Q: What does r2SCAN+rVV10 give for an F atom (bonded to Si; accepting an H bond from O; one of 2 alike) of intact adsorbed SiF2 on (101)-oriented α-cristobalite SiO2 with a single-silanol surface concentration of 4.9 × 10¹⁴ cm⁻² (adsorption density 0.61 nm⁻²) (remark: at best metastable, as a reacted form is lower)?
A: The F–Si bond length is 1.64 angstrom, the H-to-acceptor distance in the hydrogen bond received from oxygen is 1.98 angstrom and the height along the surface normal, measured from the adsorbate-free slab's topmost heavy atom is 1.1 angstrom.

Q: What does RPBE at r2SCAN's lattice give for Au on Si's site next to interstitial F in diamond cubic Si (Fd-3m) (charge -1, C1 but nearly Cs symmetry)?
A: The d(F–Si) at the defect (64-atom host supercell, 1 k-point) is 1.651 angstrom.

Task: estimate the HSE06 at r2SCAN's lattice result for the fluorine–titanium complex (F_{C}–Ti_{Si}) in 4H-carborundum (P63mc) (polytype 4H, defect charge +3, local symmetry C1).
Answer: minimum F-Si bond distance at the defect site 1.918 angstrom